baddeleyite-type hafnium dioxide, point defect As$_{\mathrm{O}}$, O site surrounded by 4 Hf atoms averaging 2.20 Å away, m$_{tot}$(q = +4) = 1 μB, m$_{tot}$(q = +3) = 0 μB; DFT-r2SCAN (remark: it has rearranged away from the named sites; one charge is never the lowest (negative U); such values missed their lab check); emission width at 0 K (electron capture at charge +4) 0.48 eV
amorphous InGaZnO4, O atom (neighbours Ga at 1.89 Å (which has 4 O), Zn at 2.00 Å (4 O), Zn at 2.12 Å (4 O), Zn at 2.13 Å (4 O); 2.41 Å from the defect) at an O vacancy (charge 0; the missing O was bonded to 1 In and 3 Zn; nearest metals In at 1.5 Å, Zn at 2.0 Å, Zn at 2.1 Å, Zn at 2.2 Å and Ga at 3.9 Å); LAK on r2SCAN geometries (remark: such values missed their lab check; a learned potential made the glass); quadrupole coupling C_Q of ¹⁷O 1.28 MHz; field-gradient asymmetry η 0.85